- Hf5ZrSe8 in P1, +1% uniaxial strain along [001], other dimensions held: WC density of states within about 0.4 eV of the Fermi level 0.519 states/eV per atom